Calculated properties

[r2SCAN+rVV10] rearranged fluorinated m-ZrO₂(1̄11) with surface F, after HF adsorption to a coverage of 6.0 nm⁻², surface area of 1.33 nm² per cell (remark: a rebuilt layer, which a real surface needn't reach): mean q_Bader(Zr) before modification, lifted surface Zr bonded to 2 added F atoms = 2.77 e, mean net Bader charge after modification, lifted surface Zr atoms bonded to 2 added F atoms = 2.86 e, mean length of the intact back bonds to F before the modification (lifted surface Zr bonded to 2 F of the added atoms) = 2.144 Å, mean length of the intact back bonds to F after the modification (lifted surface Zr bonded to 2 F of the added atoms) = 2.153 Å
[r2SCAN+rVV10] fluorinated cubic bixbyite In₂O₃(111) (initial bridging F density 3.4 nm⁻²) at an adsorbed HF coverage of 0.6 nm⁻², surface area of 1.78 nm² per cell: initial mean Bader charge of surface O later bonded to 1 added H = -1.24 e, mean atoms-in-molecules (AIM) Bader charge after the modification for surface O having 1 added H in its coordination shell = -1.24 e, mean O–In back-bond length before modification, for back bonds that stay intact, surface O bonded to 1 of the added H = 2.128 angstrom, ⟨d(O–In)⟩ of the intact back bonds after modification for surface O bonded to 1 of the added H atoms = 2.323 angstrom
[r2SCAN+rVV10] HF-adsorbed a-InGaZnO₄ (12.0 HF/nm², initially bare surface), surface area of 1.16 nm² per cell (remark: a rebuilt layer, which a real surface needn't reach; one patch of a glass that a learned potential made): initial mean Bader charge of surface O later bonded to 1 added H = -1.26 e, mean atoms-in-molecules (AIM) Bader charge after the modification for surface O having 1 added H in its coordination shell = -1.28 e, mean length of the intact back bonds to Ga, In, Zn before the modification (surface O bonded to 1 H of the added atoms) = 1.942 Å, mean length of the intact back bonds to Ga, In, Zn after the modification (surface O bonded to 1 H of the added atoms) = 2.057 Å
[r2SCAN+rVV10] hydroxylated monoclinic HfO2(-111), with 2.3 terminal OH and 2.3 bridging OH per nm², after replacing 1.5 OH per nm² by F, 1.31 nm² cell: initial mean Bader charge of surface Hf later bonded to 1 added F = 2.72 e, mean atoms-in-molecules (AIM) Bader charge after the modification for surface Hf having 1 added F in its coordination shell = 2.75 e, mean Hf–O back-bond length before modification, for back bonds that stay intact, surface Hf bonded to 1 of the added F = 2.174 angstrom, ⟨d(Hf–O)⟩ of the intact back bonds after modification for surface Hf bonded to 1 of the added F atoms = 2.172 angstrom
[r2SCAN+rVV10] GaN(0001), with OH on three in four of the top Ga atoms and H2O on the rest, after adsorbing 5.7 HF per nm², 1.05 nm² cell (remark: a rebuilt layer, which a real surface needn't reach; the polar slab has an unscreened field; the starting surface has a lower form): mean q_Bader(Ga) before modification, lifted surface Ga bonded to 3 added F atoms = 1.74 e, mean net Bader charge after modification, lifted surface Ga atoms bonded to 3 added F atoms = 2.13 e
[r2SCAN+rVV10] Cl-covered Ni(111) at a coverage of 19.2 Cl atoms/nm², starting from the clean surface, surface area of 0.62 nm² per cell (remark: a lower structure may exist; a rebuilt layer, which a real surface needn't reach): initial mean Bader charge of surface Ni later bonded to 2 added Cl = -0.04 e, mean atoms-in-molecules (AIM) Bader charge after the modification for surface Ni having 2 added Cl in its coordination shell = 0.37 e, mean interatomic distance, prior to modification, along the Ni–Ni back bonds that stay intact, for surface Ni binding 2 added Cl = 2.444 angstrom, mean bond distance from surface Ni carrying 2 added Cl to its back-bonded Ni neighbors, intact bonds, after modification = 2.547 angstrom
[r2SCAN+rVV10] (0001) face of α-quartz (SiO₂), originally adsorbate-free and capped by Si-O-Si bridges, with 4.9 × 10¹⁴ O atoms/cm² each replaced by 2 F, surface area of 1.44 nm² per cell (remark: a rebuilt layer, which a real surface needn't reach): initial mean Bader charge of surface Si later bonded to 2 added F = 3.34 e, mean atoms-in-molecules (AIM) Bader charge after the modification for surface Si having 2 added F in its coordination shell = 3.38 e, mean Si–O back-bond length before modification, for back bonds that stay intact, surface Si bonded to 2 of the added F = 1.606 angstrom, ⟨d(Si–O)⟩ of the intact back bonds after modification for surface Si bonded to 2 of the added F atoms = 1.606 angstrom
[r2SCAN+rVV10] 2×1 dimer-reconstructed (100) face of Si₀.₅Ge₀.₅, with one Cl bonded to each dimer atom, once it has adsorbed 13.1 × 10¹⁴ O cm⁻², surface area of 1.23 nm² per cell (remark: a rebuilt layer, which a real surface needn't reach; one random arrangement of the alloy): initial mean Bader charge of surface Ge later bonded to 2 added O = -0.11 e, mean atoms-in-molecules (AIM) Bader charge after the modification for surface Ge having 2 added O in its coordination shell = 1.21 e, mean interatomic distance, prior to modification, along the Ge–Ge back bonds that stay intact, for surface Ge binding 2 added O = 2.440 angstrom, mean bond distance from surface Ge carrying 2 added O to its back-bonded Ge neighbors, intact bonds, after modification = 2.473 angstrom
[r2SCAN+rVV10] Si(100)-(2×1), with one H on each dimer atom, after adsorbing 3.4 HCl per nm², 1.18 nm² cell (remark: a rebuilt layer, which a real surface needn't reach): mean q_Bader(Si) before modification, lifted surface Si bonded to 3 added Cl atoms = 0.68 e, mean net Bader charge after modification, lifted surface Si atoms bonded to 3 added Cl atoms = 1.88 e, Si–Si distance prior to modification, averaged over the intact back bonds of a lifted surface Si that ends up bound to 3 added Cl = 2.408 angstrom, average length of the intact Si–Si back bonds after surface modification, for a lifted surface Si bonded to 3 added Cl = 2.349 angstrom
[r2SCAN+rVV10] H-covered Ir(111) at a coverage of 23.6 H atoms/nm², starting from the clean surface, surface area of 0.76 nm² per cell: initial mean Bader charge of surface Ir later bonded to 2 added H = -0.07 e, mean atoms-in-molecules (AIM) Bader charge after the modification for surface Ir having 2 added H in its coordination shell = 0.09 e, mean interatomic distance, prior to modification, along the Ir–Ir back bonds that stay intact, for surface Ir binding 2 added H = 2.699 angstrom, mean bond distance from surface Ir carrying 2 added H to its back-bonded Ir neighbors, intact bonds, after modification = 2.704 angstrom
[r2SCAN+rVV10] Br-covered Al(110) at a coverage of 17.8 Br atoms/nm², starting from the clean surface, surface area of 0.90 nm² per cell (remark: a rebuilt layer, which a real surface needn't reach): initial mean Bader charge of surface Al later bonded to 1 added Br = -0.01 e, mean atoms-in-molecules (AIM) Bader charge after the modification for surface Al having 1 added Br in its coordination shell = 0.38 e, mean interatomic distance, prior to modification, along the Al–Al back bonds that stay intact, for surface Al binding 1 added Br = 2.808 angstrom, mean bond distance from surface Al carrying 1 added Br to its back-bonded Al neighbors, intact bonds, after modification = 2.789 angstrom
[r2SCAN+rVV10] initially bare Pt(111), after adsorbing 7.5 I per nm², 0.80 nm² cell (remark: a rebuilt layer, which a real surface needn't reach; r2SCAN+rVV10's magnetism here may be an artefact): mean q_Bader(Pt) before modification, lifted surface Pt bonded to 4 added I atoms = -0.06 e, mean net Bader charge after modification, lifted surface Pt atoms bonded to 4 added I atoms = -0.02 e
[r2SCAN+rVV10] Br-covered Cu(100) at a coverage of 7.9 Br atoms/nm², starting from the clean surface, surface area of 1.01 nm² per cell: initial mean Bader charge of surface Cu later bonded to 2 added Br = -0.02 e, mean atoms-in-molecules (AIM) Bader charge after the modification for surface Cu having 2 added Br in its coordination shell = 0.21 e, mean interatomic distance, prior to modification, along the Cu–Cu back bonds that stay intact, for surface Cu binding 2 added Br = 2.499 angstrom, mean bond distance from surface Cu carrying 2 added Br to its back-bonded Cu neighbors, intact bonds, after modification = 2.518 angstrom
[r2SCAN+rVV10] AlN(10-10), with one F on each top Al and one H on each top N, after replacing 6.5 N per nm² by 3 F each, 0.93 nm² cell (remark: a rebuilt layer, which a real surface needn't reach): initial mean Bader charge of surface Al later bonded to 1 added F = 2.50 e, mean atoms-in-molecules (AIM) Bader charge after the modification for surface Al having 1 added F in its coordination shell = 2.52 e, mean Al–N back-bond length before modification, for back bonds that stay intact, surface Al bonded to 1 of the added F = 1.888 angstrom, ⟨d(Al–N)⟩ of the intact back bonds after modification for surface Al bonded to 1 of the added F atoms = 1.860 angstrom
[r2SCAN+rVV10] TiN(111), with a full layer of O in the places of the next N, after adsorbing 19.4 F per nm², surface area of 0.93 nm² per cell (remark: a rebuilt layer, which a real surface needn't reach): mean q_Bader(Ti) before modification, lifted surface Ti bonded to 3 added F atoms = 2.09 e, mean net Bader charge after modification, lifted surface Ti atoms bonded to 3 added F atoms = 2.41 e, mean bond length before surface treatment for the retained back bonds to oxygen of a lifted surface titanium atom binding 3 added F = 1.957 angstrom, mean bond length after surface treatment for the retained back bonds to oxygen of a lifted surface titanium atom binding 3 added F = 1.939 angstrom
[r2SCAN+rVV10] S-covered Mo(100) at a coverage of 5.1 S atoms/nm², starting from the clean surface, surface area of 0.79 nm² per cell (remark: r2SCAN+rVV10's magnetism here may be an artefact): initial mean Bader charge of surface Mo later bonded to 2 added S = -0.10 e, mean atoms-in-molecules (AIM) Bader charge after the modification for surface Mo having 2 added S in its coordination shell = 0.37 e, mean interatomic distance, prior to modification, along the Mo–Mo back bonds that stay intact, for surface Mo binding 2 added S = 2.713 angstrom, mean bond distance from surface Mo carrying 2 added S to its back-bonded Mo neighbors, intact bonds, after modification = 2.844 angstrom
[r2SCAN+rVV10] originally adsorbate-free (101) facet of anatase TiO₂ after an uptake of 2.6 HBr per nm², surface area of 1.16 nm² per cell: initial mean Bader charge of surface O later bonded to 1 added H = -1.04 e, mean atoms-in-molecules (AIM) Bader charge after the modification for surface O having 1 added H in its coordination shell = -1.24 e, mean O–Ti back-bond length before modification, for back bonds that stay intact, surface O bonded to 1 of the added H = 1.829 angstrom, ⟨d(O–Ti)⟩ of the intact back bonds after modification for surface O bonded to 1 of the added H atoms = 1.985 angstrom
[r2SCAN+rVV10] initially clean β-Si₃N₄(101̄0) surface after adsorption of 6.8 HCl molecules per nm², surface area of 1.32 nm² per cell (remark: a rebuilt layer, which a real surface needn't reach): initial mean Bader charge of surface N later bonded to 1 added H = -2.32 e, mean atoms-in-molecules (AIM) Bader charge after the modification for surface N having 1 added H in its coordination shell = -2.02 e, mean N–Si back-bond length before modification, for back bonds that stay intact, surface N bonded to 1 of the added H = 1.663 angstrom, ⟨d(N–Si)⟩ of the intact back bonds after modification for surface N bonded to 1 of the added H atoms = 1.704 angstrom
[r2SCAN+rVV10] (010) face of orthorhombic NiSi (Pnma, b shortest), initially bare, with chlorine adsorbed at an areal density of 7.1 atoms nm⁻², surface area of 1.13 nm² per cell (remark: a rebuilt layer, which a real surface needn't reach; the starting surface has a lower form): initial mean Bader charge of surface Ni later bonded to 1 added Cl = -0.41 e, mean atoms-in-molecules (AIM) Bader charge after the modification for surface Ni having 1 added Cl in its coordination shell = -0.24 e, mean Ni–Si back-bond length before modification, for back bonds that stay intact, surface Ni bonded to 1 of the added Cl = 2.278 angstrom, ⟨d(Ni–Si)⟩ of the intact back bonds after modification for surface Ni bonded to 1 of the added Cl atoms = 2.267 angstrom
[r2SCAN+rVV10] initially bare rutile SnO2(110), after adsorbing 0.8 HCl per nm², 1.29 nm² cell (remark: sensitive to the slab's thickness): initial mean Bader charge of surface O later bonded to 1 added H = -1.22 e, mean atoms-in-molecules (AIM) Bader charge after the modification for surface O having 1 added H in its coordination shell = -1.26 e, mean O–Sn back-bond length before modification, for back bonds that stay intact, surface O bonded to 1 of the added H = 1.978 angstrom, ⟨d(O–Sn)⟩ of the intact back bonds after modification for surface O bonded to 1 of the added H atoms = 2.112 angstrom
[r2SCAN+rVV10] Ge(111), with one H on each top Ge atom, after replacing 4.8 H per nm² by I, 1.25 nm² cell: initial mean Bader charge of surface Ge later bonded to 1 added I = 0.31 e, mean atoms-in-molecules (AIM) Bader charge after the modification for surface Ge having 1 added I in its coordination shell = 0.26 e, mean interatomic distance, prior to modification, along the Ge–Ge back bonds that stay intact, for surface Ge binding 1 added I = 2.438 angstrom, mean bond distance from surface Ge carrying 1 added I to its back-bonded Ge neighbors, intact bonds, after modification = 2.441 angstrom
[r2SCAN+rVV10] previously adsorbate-free (100) face of MgO loaded with 5.7 HF per square nanometer, surface area of 1.41 nm² per cell (remark: a rebuilt layer, which a real surface needn't reach): mean q_Bader(O) before modification, lifted surface O bonded to 1 added H atoms = -1.74 e, mean net Bader charge after modification, lifted surface O atoms bonded to 1 added H atoms = -1.46 e, mean bond length before surface treatment for the retained back bonds to magnesium of a lifted surface oxygen atom binding 1 added H = 2.098 angstrom, mean bond length after surface treatment for the retained back bonds to magnesium of a lifted surface oxygen atom binding 1 added H = 2.018 angstrom
[r2SCAN+rVV10] HF-adsorbed a-Al₂O₃ (9.9 HF/nm², initially bare surface), surface area of 1.11 nm² per cell (remark: a rebuilt layer, which a real surface needn't reach; one patch of a glass that a learned potential made; the slab may be too thin): mean q_Bader(O) before modification, lifted surface O bonded to 2 added H atoms = -1.72 e, mean net Bader charge after modification, lifted surface O atoms bonded to 2 added H atoms = -1.29 e, mean bond length before surface treatment for the retained back bonds to aluminum of a lifted surface oxygen atom binding 2 added H = 1.726 angstrom, mean bond length after surface treatment for the retained back bonds to aluminum of a lifted surface oxygen atom binding 2 added H = 1.958 angstrom
[r2SCAN+rVV10] rearranged form of bare C54-TiSi2(001), after adsorbing 7.7 H per nm², surface area of 1.57 nm² per cell (remark: a rebuilt layer, which a real surface needn't reach): initial mean Bader charge of surface Si later bonded to 1 added H = -0.64 e, mean atoms-in-molecules (AIM) Bader charge after the modification for surface Si having 1 added H in its coordination shell = -0.03 e, mean length of the intact back bonds to Si, Ti before the modification (surface Si bonded to 1 H of the added atoms) = 2.603 Å, mean length of the intact back bonds to Si, Ti after the modification (surface Si bonded to 1 H of the added atoms) = 2.651 Å